DFT results

MoSSe [C2/m]; BLYP (remark: doubtful); average electron effective mass 0.58 m0
WMoSe3Te [C2/m]; vdW-DF2; average electron effective mass 0.62 m0
lithium tantalum niobium oxide (Li2TaNbO6) [Amm2]; DFT-PBE (remark: doubtful); average electron effective mass 2.75 m0
hafnium titanium sulfide (Hf2TiS6) [C2/m]; r2SCAN+D3(BJ); average electron effective mass 0.74 m0
SnSSe [P21/m], sheet, 2 layers; DFT (LDA) (remark: doubtful); average electron effective mass 0.32 m0
aluminum indium gallium arsenide (AlInGa4As6) [Cm]; DFT (LDA); average electron effective mass 0.03 m0
NaBaPbReO6 [F-43m]; DFT-PBEsol; average electron effective mass 0.83 m0
lanthanum yttrium niobium oxide (La3Y3Nb2O14) [Pm]; DFT-PBEsol (remark: doubtful); average electron effective mass 1.51 m0